First-principles data

With HSE06+D3(BJ), we obtain for Hf2Sn2Se3S5 in Cm a formation energy of -1.15 eV per atom.
With BEEF-vdW, we obtain for Sr2Fe3O5 in Cmmm a formation energy of -1.78 eV per atom.